DFT results

compound; space group; method; transverse sound velocity v_t of the polycrystalline aggregate [km/s]; Debye characteristic temperature from elastic data [K]
Ta4BC; P4/mcc; PET-OMAD-S (machine-learned potential); 3.001; 422.3